| Compound | Functional | Remark | Thermochemical reaction threshold ΔE(0 K) [eV] |
|---|---|---|---|
| gas-phase electron-impact dissociative ionization Co(CO)2(NO)(N2) + e⁻ → NO⁺ + Co(CO)2(N2) + 2e⁻ | ωB97M-V//ωB97X-D3(BJ) | not checked against measurements; spin-contaminated | 10.99 |